| formula | symmetry | method | remark | total energy minus that of the R3m configuration in which 40% of pairs are unlike [meV per atom] |
|---|---|---|---|---|
| NaBiS2 | Cm | r2SCANh | doubtful: it includes the strain energy of another functional's geometry | 72.93 |